Simulation summary

Crystal	Space group	Method	Volume [A^3/atom]
Na₂AgCl₃	C2/m	LDA	20.1
ordered Mg₀.₅Zn₀.₂₅Cd₀.₂₅S₀.₇₅Se₀.₂₅	P4/mmm	WC	18.5
MoRh₃Al₂	P4/mmm	HSE12s	13.3
Cu2NiIn	Cmcm	PBEsol	13.2
CoNi₅Al₉	R3	r2SCAN	13.5
Rh₃Pt₇	C2/m	PET-MAD-S 1.6 (machine-learned potential)	14.9
CaMgAg5	I-4m2	PBEsol	19.2
ordered Cd₀.₈Zn₀.₂S	R3m	PBEsol	23.6